First-principles data

bare Cu(111) surface relative to amorphous SiO₂ with 4.1 OH nm⁻², initial uptake of (diisopropylamino)silane after the inhibitor aniline (100 Pa; a layer with a one-molecule gap in each cell wherever it stays), precursor supplied at 10 Pa / transition-state theory on optB88-vdW//r²SCAN+rVV10 (no better than guessing on published processes) (remark: r2SCAN+rVV10 missed its lab check on sticking probabilities; first steps on ideal surfaces, not a film's selectivity; one patch of a glass that a learned potential made; the reference surface relaxed to a lower form; the slab has a lower form; this approach missed its lab check on selectivity; uptake on Cu(111) is rough) / lg of the substrate-to-substrate uptake rate ratio, Cu(111) divided by SiO₂, T = 150 °C: 0.0 / lg of the substrate-to-substrate uptake rate ratio, Cu(111) divided by SiO₂, T = 250 °C: 0.0 / lg of the substrate-to-substrate uptake rate ratio, Cu(111) divided by SiO₂, T = 350 °C: 0.1